{"compound": "amorphous SiO2 with 4.1 OH/nm²", "system": "reaction Co(CO)3(NO) → Co(CO)2(NO)* + CO, 1.45 nm² cell", "method": "r²SCAN+rVV10", "remark": "one patch of a glass that a learned potential made; the slab has a lower form", "newly formed Co-O bond length in the product [Å]": 2.15}